Calculated properties

Crystal  System  Theory  Remark  Result
bond cleavage in B2* to give 2 B* at the tetragonal WSi2(112) surface terminated by Si atoms  -  RPBE//rev-vdW-DF2  the surface itself rearranges; the barrier may be too low, as DFT didn't follow the whole path  activation barrier relative to the adsorbed reactant 1.69 eV
breakdown of CHCHC already adsorbed on iridium (211) into CHC* and CH*  -  optB88-vdW//rev-vdW-DF2  the same calculation in rev-vdW-DF2 missed its lab check  activation barrier relative to the adsorbed reactant 1.43 eV
the reaction SiF3CH3* → SiF2CH3* + F* on Ru(0001)  -  RPBE//rev-vdW-DF2  DFT didn't follow the whole path; the reactant is unbound in this method, so this means little  activation barrier relative to the adsorbed reactant 0.98 eV
the reaction Ti(N(CH3)2)(NH)* → Ti(HN(CH3)2)N* on N/Ti-terminated TiN(100)  -  rev-vdW-DF2  this method missed its lab check  activation barrier relative to the adsorbed reactant 2.05 eV
elementary step cyclo[C(CH)CHCHCHCH]* → cyclo[C(C)CHCHCHCH]* + H* on the Rh(111) surface  -  RPBE//rev-vdW-DF2  -  activation barrier relative to the adsorbed reactant 0.63 eV
reaction Ta((CH3)3CN)(N(CH3)2)2(NH)* → Ta((CH3)3CN)(HN(CH3)2)(N(CH3)2)N* on N-terminated ε-TaN(10-11)  -  rev-vdW-DF2  this method missed its lab check  activation barrier relative to the adsorbed reactant 1.13 eV
the reaction cyclo[CH2CH2CHCHCH]* → CpH* + H* on Ni(111)  -  RPBE//rev-vdW-DF2  -  activation barrier relative to the adsorbed reactant 0.50 eV
the reaction CH3N(C)CH2* → CH2N(C)CH2* + H* on Ni-terminated δ-Ni2Si(100) (axes b < a < c)  -  optB88-vdW//rev-vdW-DF2  the same calculation in rev-vdW-DF2 missed its lab check  activation barrier relative to the adsorbed reactant 0.98 eV
the reaction MeCpH* → (MeCp)* + H* on Sc/Si-terminated ScSi(010) (axes c < a < b)  MeCpH: 1-methylcyclopentadiene  r2SCAN+rVV10//rev-vdW-DF2  the same calculation in rev-vdW-DF2 missed its lab check  activation barrier relative to the adsorbed reactant 0.25 eV; transition-state energy relative to the gas-phase reactant -1.32 eV
HCN* → CN* + H* on Al/Ir-terminated IrAl(110)  -  RPBE//rev-vdW-DF2  -  activation barrier relative to the adsorbed reactant 0.72 eV; transition-state energy relative to the gas-phase reactant 0.22 eV
the reaction CH4* → CH3* + H* on Al-terminated RuAl(100) precovered with 7.4 CH3 per nm²  1.07 nm² cell  optB88-vdW//rev-vdW-DF2  the same calculation in rev-vdW-DF2 missed its lab check on clean surfaces' barriers; the layer rearranges into a higher form than its reference, and a lower one may exist  activation barrier relative to the adsorbed reactant 1.89 eV; reverse activation energy relative to the separately adsorbed products 1.14 eV; transition-state energy relative to the gas-phase reactant 1.72 eV; transition-state energy relative to that on the clean surface, both referenced to the gas phase 0.31 eV
reaction Si(CH3)3(N(C(CH3)(NCH(CH3)2))(CH(CH3)2))* → iPr-amd* + Si(CH3)3* on Cu(111)  iPr-amd: N,N'-diisopropylacetamidinate  r2SCAN+rVV10//rev-vdW-DF2  the same calculation in rev-vdW-DF2 missed its lab check; the surface itself rearranges  activation barrier relative to the adsorbed reactant 1.52 eV; transition-state energy relative to the gas-phase reactant 0.43 eV
splitting of adsorbed Al(N(CH3)2)Cl2 into surface-bound Al(N(CH3)2)Cl and one chlorine adatom on the Al/Co-terminated (110) face of CoAl  -  r2SCAN+rVV10//rev-vdW-DF2  the same calculation in rev-vdW-DF2 missed its lab check; the slab's lower magnetic state isn't used  activation barrier relative to the adsorbed reactant 0.05 eV; transition-state energy relative to the gas-phase reactant -2.48 eV
reaction star-C4* → CCC* + C* on Al-terminated θ-CuAl2(001)  star-C4: three bare carbon atoms around a fourth  r2SCAN+rVV10//rev-vdW-DF2  the same calculation in rev-vdW-DF2 missed its lab check; the surface itself rearranges  activation barrier relative to the adsorbed reactant 0.69 eV
the reaction MoBr4* → MoBr3* + Br* on Si-terminated tetragonal MoSi2(112)  -  RPBE//rev-vdW-DF2  it probably has a faster way to split; the top lies below the separated reactants or products  activation barrier relative to the adsorbed reactant -0.04 eV; transition-state energy relative to the gas-phase reactant -1.41 eV
splitting of surface-bound Si3H8 into surface-bound SiH3SiHSiH3 and one hydrogen adatom on the silicon/titanium-terminated (131) face of C54 TiSi2 (a-axis shortest, c-axis longest)  -  optB88-vdW//rev-vdW-DF2  the same calculation in rev-vdW-DF2 missed its lab check; it probably has a faster way to split  activation barrier relative to the adsorbed reactant 0.11 eV; transition-state energy relative to the gas-phase reactant -1.78 eV
reaction Rh(Me-amd)(CO)* → Rh(CO)* + Me-amd* on Al/Rh-terminated RhAl(110)  Me-amd: N,N'-dimethylacetamidinate  rev-vdW-DF2  this method missed its lab check; the top lies below the separated reactants or products  activation barrier relative to the adsorbed reactant 0.32 eV
MoOCl4(ads) → MoCl4(ads) + O(ads) on Mo(110) at a B precoverage of 23.2 nm⁻²  lateral cell area: 1.12 nm²  r2SCAN+rVV10//rev-vdW-DF2  the same calculation in rev-vdW-DF2 missed its lab check on clean surfaces' barriers; an adsorbed state may be short-lived; an earlier saddle may be higher  activation barrier relative to the adsorbed reactant 0.97 eV
dissociation of adsorbed CHCC into adsorbed CH and C2 on the Si-terminated CoSi2(111) surface  -  r2SCAN+rVV10//rev-vdW-DF2  the same calculation in rev-vdW-DF2 missed its lab check  activation barrier relative to the adsorbed reactant 1.46 eV
surface reaction CH2NCH2_ads → CH2N_ads + CH2_ads at the Hf/N-terminated (100) surface of HfN  -  optB88-vdW//rev-vdW-DF2  the same calculation in rev-vdW-DF2 missed its lab check; the program warned about an electronic state  activation barrier relative to the adsorbed reactant 0.97 eV
dissociation of adsorbed CCCCC into adsorbed CCC and C2 on the Si-terminated TaSi2(10-12) surface  -  optB88-vdW//rev-vdW-DF2  the same calculation in rev-vdW-DF2 missed its lab check; the surface itself rearranges  activation barrier relative to the adsorbed reactant 0.68 eV
decomposition of adsorbed SiBrI to adsorbed SiBr and adsorbed I on silicon-terminated HfSi(210) (indexed with b < c < a)  -  RPBE//rev-vdW-DF2  -  activation barrier relative to the adsorbed reactant 0.14 eV
surface reaction AlH(CH3)Cl_ads → AlHCl_ads + CH3_ads at the Al/Ni-terminated (110) surface of NiAl  -  rev-vdW-DF2  this method missed its lab check  activation barrier relative to the adsorbed reactant 0.77 eV; transition-state energy relative to the gas-phase reactant -1.17 eV
CH2CC_ads → CHCC_ads + H_ads on silicon-terminated Mo5Si3(110)  -  rev-vdW-DF2  this method missed its lab check  activation barrier relative to the adsorbed reactant 1.09 eV
AlH(CH3)2* → AlH(CH3)* + CH3* on the Al-terminated γ-TiAl (110) surface  -  rev-vdW-DF2  this method missed its lab check; only an estimate, as no saddle converged  activation barrier relative to the adsorbed reactant 0.32 eV; transition-state energy relative to the gas-phase reactant -1.26 eV
reaction WH2(Cp)* → WH2* + (Cp)* on W(110)  -  rev-vdW-DF2  this method missed its lab check; DFT didn't follow the whole path  activation barrier relative to the adsorbed reactant 1.43 eV
the reaction Mo(C6H6)(NH3)* → Mo(C6H6)* + NH3* on Mo/N-terminated β-Mo2N(001)  -  rev-vdW-DF2  this method missed its lab check; close to its periodic image, so may depend on the cell's size  activation barrier relative to the adsorbed reactant 0.68 eV
SiHCl2* → SiCl2* + H* on Si/Ti-terminated Ti5Si3(0001)  -  r2SCAN+rVV10//rev-vdW-DF2  the same calculation in rev-vdW-DF2 missed its lab check; run without spin, with rev-vdW-DF2's change with spin added; the program warned about an electronic state  activation barrier relative to the adsorbed reactant 0.44 eV
breakdown of CCHCO already adsorbed on cobalt (0001) into CHC* and CO*  -  optB88-vdW//rev-vdW-DF2  the same calculation in rev-vdW-DF2 missed its lab check  activation barrier relative to the adsorbed reactant 0.57 eV
dissociation of adsorbed CH2C(C)CH2 into adsorbed CH2CC and CH2 on the Al-terminated Al3Ta(110) surface  -  rev-vdW-DF2  this method missed its lab check  activation barrier relative to the adsorbed reactant 1.46 eV
splitting of surface-bound BC into surface-bound B and C atoms on (110)-oriented, Al-terminated Al3Ti  -  rev-vdW-DF2  this method missed its lab check; the saddle has no imaginary mode on a rigid slab; the surface itself rearranges  activation barrier relative to the adsorbed reactant 1.96 eV
MoO(a) → Mo(a) + O(a) dissociation step on the Si-terminated Mo3Si(110) facet  -  r2SCAN+rVV10//rev-vdW-DF2  the same calculation in rev-vdW-DF2 missed its lab check; the saddle has no imaginary mode on a rigid slab  activation barrier relative to the adsorbed reactant 0.95 eV